formula & system & method & remark & result \\
\hline
amorphous SiO$_2$ with 4.1 OH/nm² & reaction Mo(CO)6 → Mo(CO)5* + CO at a full inhibitor layer of trimethoxy(propyl)silane (bound by Si(nPr)(OMe)3 + H* → SiC5H13O2* + CH4O; 2.8 per nm²), 1.45 nm² cell & r2SCAN+rVV10 & not checked against measurements; from a constrained structure, not a true saddle; one patch of a glass that a learned potential made; the slab has a lower form & transition-state energy relative to the separated reactants 3.13 eV; ΔE‡ (from the adsorbed state) 3.60 eV; change in transition-state energy due to the inhibitor (inhibited − uninhibited, most favorable site on each) 2.76 eV \\
amorphous Si$_3$N$_4$ with 4.3×10¹⁴ cm⁻² NH$_2$ and 4.3×10¹⁴ cm⁻² NH & reaction HfI4 → HfI3* + I*, 1.16 nm² cell & HSE06-D3(BJ)//r2SCAN+rVV10 & r2SCAN+rVV10 missed its lab check on barriers; its edge-sharing tetrahedra may be unusually reactive; one patch of a glass that a learned potential made; the saddle may be that of another motion; the slab has a lower form & transition-state energy relative to the separated reactants -0.97 eV \\
bare Ru(0001) surface & reaction Hf(MeCp)2Me(OMe) → C14H19HfO* + H* (by C-H scission; Hf(MeCp)2Me(OMe) = methoxo(methyl)bis(methylcyclopentadienyl)hafnium) at a full inhibitor layer of aniline (bound by aniline → C6H6N* + ½ H2; 1.9 per nm²), 1.57 nm² cell & r2SCAN+rVV10 & not checked against measurements & transition-state energy relative to the separated reactants -0.56 eV; ΔE‡ (from the adsorbed state) 0.55 eV; change in transition-state energy due to the inhibitor (inhibited − uninhibited, most favorable site on each) 1.76 eV; final-state energy with products adsorbed, relative to reactants at infinite separation -1.42 eV \\
bare W(110) surface & reaction HfCp2Me2 → Hf(C5H5)2Me* + Me* (HfCp2Me2 = bis(cyclopentadienyl)dimethylhafnium) at a full inhibitor layer of 3-hexyne (bound by hexyne → C6H9* + ½ H2; 3.4 per nm²), less one molecule per cell,, 1.48 nm² cell & r2SCAN+rVV10 & not checked against measurements; from a constrained structure, not a true saddle & transition-state energy relative to the separated reactants 1.86 eV; ΔE‡ (from the adsorbed state) 2.67 eV; change in transition-state energy due to the inhibitor (inhibited − uninhibited, most favorable site on each) 4.26 eV \\
amorphous HfO$_2$ with 6.7 OH/nm² & reaction [C4H10O3Si]H* + HfCp(NMe2)3 → [C4H10O3Si]Hf(C5H5)(NMe2)2* + HNMe2 (HfCp(NMe2)3 = (cyclopentadienyl)tris(dimethylamido)hafnium) at a full inhibitor layer of butyltrihydroxysilane (bound by Si(nBu)(OH)3 + OH* → SiC4H11O3* + H2O; 4.2 per nm²), 1.19 nm² cell & rev-vdW-DF2//r2SCAN+rVV10 & not checked against measurements; from a constrained structure, not a true saddle; one patch of a glass that a learned potential made; the reference layer relaxed to a lower form & transition-state energy relative to the separated reactants 0.02 eV; ΔE‡ (from the adsorbed state) 0.68 eV \\